First-principles data

bare Ru(0001), ordered monolayer of the thiol C6H6S (R-SH → RS* + ½ H2, R = phenyl), 3.17 molecules per nm², 1 per cell / rev-vdW-DF2 / mean count of surface attachment bonds: 8 per molecule / average distance from the adsorbate's C to the surface Ru atoms it is bonded to: 2.44 Å / average distance from the adsorbate's S to the surface Ru atoms it is bonded to: 2.50 Å
bare Co(0001), ordered monolayer of the thiol C2H6S (R-SH → RS* + ½ H2, R = ethyl), 5.44 molecules per nm², 2 per cell / rev-vdW-DF2 / mean count of surface attachment bonds: 3 per molecule / average distance from the adsorbate's S to the surface Co atoms it is bonded to: 2.31 Å